formula  system  theory  remark  result
substrate-free HfO₂ film 8 cation layers thick, cut parallel to the (112) plane of the tetragonal P42/nmc crystal  clean surfaces, biaxial strain ε = +3%, indices of the 3.6 × 3.6 × 5.2 Å bulk cell  PBEsol on r2SCAN+rVV10 geometries  not checked against measurements; it may have no barrier to the lower form; only metastable  E_surf (mean of both faces, relative to the equally strained crystal) 1.60 J/m2; energy above the unstrained bulk P21/c phase 659.1 meV per cation
low-cristobalite SiO₂(101) with 4.9 NH₂ per square nanometre  etch step (*O)3Si(NH2) + HF(g) → (*O)3SiF + NH3(g) (HF replacing NH2), simulation box with 1.63 nm² in-plane area  RPBE//r2SCAN+rVV10  r2SCAN+rVV10 missed its lab check on barriers; the surface is metastable, as it has a lower form  E(TS) − E(adsorbed reactants) 1.00 eV; transition-state energy relative to the separated reactants 0.53 eV; reverse barrier from the adsorbed products 1.42 eV
Bi_2 on W(110)-(2×1)-O (0.5 ML, threefold hollow sites)  lowest total energy among the structures sampled, no cluster-surface reaction  RPBE  the same calculation in r2SCAN+rVV10 missed its lab check  average adatom–adatom binding energy per atom of the cluster, isolated-adatom reference (positive = attractive) -0.03 eV; reaction energy for cluster(N) → cluster(N−1) + isolated adatom, all adsorbed -0.06 eV; E_bind per atom, free-atom reference (positive = stable) 2.30 eV
thermal atomic layer deposition of ZrSi₂ on Si-terminated ZrSi₂(021) (cell setting c < a < b) using ZrI₄ followed by Si₂Cl₆ and then H₂  doses: 10 Pa for 2 s then 100 Pa for 10 s then 100 Pa for 10 s, with 5 s purges  a mean-field microkinetic model on r2SCAN+rVV10//rev-vdW-DF2 (worse than guessing on published processes)  this model missed its lab check; some by-products' volatility is assumed; no growth of ZrSi2; that may be false, as this functional puts deposition too far uphill  net growth per cycle (GPC) of Si at 400 °C 0.023 atoms/nm²; net growth per cycle (GPC) of Zr at 400 °C 0.022 atoms/nm²